Task: estimate the r2SCAN result for ScAlN2 [P3m1] (remark: doubtful).
Answer: hole mass (harmonic mean over directions) 7.609 m_e

Q: What does PBEsol give for ZrSi5N8 [Pm]?
A: The hole mass (harmonic mean over directions) is 1.199 m_e.

Q: What does r2SCAN give for Mo4SSeTe6 [Pm]?
A: The hole mass (harmonic mean over directions) is 1.788 m_e.

Q: What does PBE give for AlInN2 [P4/mmm] (on the lattice of ScInN2) (remark: doubtful)?
A: The hole mass (harmonic mean over directions) is 0.445 m_e.

Q: What does GFN1-xTB (tight binding) give for PbSi7C8 [P3m1]?
A: The hole mass (harmonic mean over directions) is 1.556 m_e.

Q: What does LDA give for YScGa2N4 [R-3m]?
A: The hole mass (harmonic mean over directions) is 0.688 m_e.

Q: What does PBE give for a two-dimensional crystal of Bi4SeTe5 (+2% uniaxial strain along a shortest lattice vector) (remark: doubtful)?
A: The hole mass (harmonic mean over directions) is 0.453 m_e.

Q: What does r2SCAN give for La2TaNbO8 [P2] (+1% uniaxial strain along [001])?
A: The hole mass (harmonic mean over directions) is 1.994 m_e, the energy relative to the unstrained cell is 0.676 meV/atom and the uniaxial stress, positive in tension is 1.801 GPa.

Q: What does PBE give for WMoO4 [P-6m2]?
A: The hole mass (harmonic mean over directions) is 0.505 m_e.

Q: What does PBEsol give for Sr3Hf2ZrO9 [P4/mmm] (remark: doubtful)?
A: The hole mass (harmonic mean over directions) is 1.222 m_e.

Q: What does PBE give for Sr2OCl2 [Cmmm] (remark: doubtful)?
A: The hole mass (harmonic mean over directions) is 2.202 m_e.

Q: What does optB86b-vdW give for Sr2ZrGeO6 [Amm2]?
A: The hole mass (harmonic mean over directions) is 1.470 m_e.

Task: estimate the PBE result for platinum monosulfide [P4_2/m] (remark: doubtful: the gap is so narrow that the bands may be inverted).
Answer: hole mass (harmonic mean over directions) 0.689 m_e

Task: estimate the PBE result for BaSnZr2O6 [Amm2].
Answer: hole mass (harmonic mean over directions) 3.247 m_e

Task: estimate the PBE result for Ge3Si3N8 [C2] (-1.2% uniaxial strain along [001]) (remark: doubtful).
Answer: hole mass (harmonic mean over directions) 1.361 m_e

Task: estimate the PBEsol result for lithium indium sulfide [P3m1].
Answer: hole mass (harmonic mean over directions) 0.783 m_e, shear modulus (Hill average) 14.13 GPa, Young's modulus (Hill average) 37.65 GPa, elastic constant C11 69.71 GPa and elastic constant C12 36.45 GPa

Q: What does PBE give for MoWO6 [P4mm] (-1.2% uniaxial strain along [110]) (remark: doubtful: the cells may differ in a second way, such as a distortion that only some of them made, so their differences needn't come from the stated change)?
A: The hole mass (harmonic mean over directions) is 2.398 m_e.

Task: estimate the r2SCAN result for PbCaSn2O6 [P4/mmm] (remark: doubtful).
Answer: hole mass (harmonic mean over directions) 1.545 m_e

Task: estimate the PBE result for lead zirconate titanate 50/50 [P4mm].
Answer: hole mass (harmonic mean over directions) 0.572 m_e

Task: estimate the PW91 result for Na3Li3CdBr8 [C2/m] (-1.5% biaxial strain in the (100) plane) (remark: doubtful).
Answer: hole mass (harmonic mean over directions) 1.579 m_e

Q: What does PBE give for Hf5SiN8 [R-3m] (remark: doubtful)?
A: The hole mass (harmonic mean over directions) is 0.629 m_e.

Q: What does LDA give for Cs3CoBr5 [I4/mcm]?
A: The hole mass (harmonic mean over directions) is 5.753 m_e and the largest spin moment on one atom is 2.393 μB.

Task: estimate the LAK result for CdHgZnSe3 [Imm2].
Answer: hole mass (harmonic mean over directions) 0.213 m_e

Task: estimate the r2SCAN result for In4Te5S [Cm] (remark: doubtful).
Answer: hole mass (harmonic mean over directions) 0.826 m_e

Q: What does PBE give for cubic zirconium oxide [Fm-3m] (at 3 GPa)?
A: The hole mass (harmonic mean over directions) is 0.709 m_e.

Q: What does GLLB-SC give for AsTaO4 [Cmmm]?
A: The hole mass (harmonic mean over directions) is 1.766 m_e.

Task: estimate the PBE result for Sn2CSiO8 [C2] (remark: doubtful).
Answer: hole mass (harmonic mean over directions) 6.067 m_e

Q: What does LDA (VWN) give for Cd2MgWO6 [I4/m]?
A: The hole mass (harmonic mean over directions) is 3.360 m_e.

Task: estimate the r²SCAN+rVV10 result for Sn2ZrSiO6 [Amm2] (on the lattice of Ge2ZrSiO6).
Answer: hole mass (harmonic mean over directions) 0.454 m_e

Q: What does revPBE give for MgZnSi2O6 [R3] (on the lattice of MgZnGe2O6)?
A: The hole mass (harmonic mean over directions) is 1.899 m_e.

Task: estimate the PBEsol result for Sc2PbSnO6 [R3] (+4.5% shear strain between [1-100] and [11-20]) (remark: doubtful).
Answer: hole mass (harmonic mean over directions) 2.125 m_e

Task: estimate the r2SCAN result for HfZrSn2S8 [C2/m] (+1% uniaxial strain along [010]) (remark: doubtful).
Answer: hole mass (harmonic mean over directions) 0.776 m_e